DFT results

Formula  Space group  System  Theory  Remark  Diffusion barrier in the (100) plane without zero-point correction [eV]  Activation energy for migration in the (100) plane including r2SCAN zero-point energy [eV]
molybdenum mononitride (MoN)  No. 62  interstitial C (C_{i}) diffusion, in its equilibrium configuration C kicks out a host N atom and occupies its site  PBEsol on rescaled r2SCAN geometries  not checked against measurements; a lower path may have been missed; reaching this path from the most stable site may cost more  3.39  3.37
iridium monosilicide (IrSi)  No. 62  interstitial I (I_{i}) diffusion, in its equilibrium configuration I kicks out a host Si atom and occupies its site  r2SCAN+rVV10 on rescaled r2SCAN geometries  not checked against measurements; the lowest interstitial has a host atom off its site, which may take a high barrier to reach; the small cell strains the interstitial, raising its energy; the small cell strains the saddle, raising its energy; a lower path may have been missed; reaching this path from the most stable site may cost more  3.08  3.08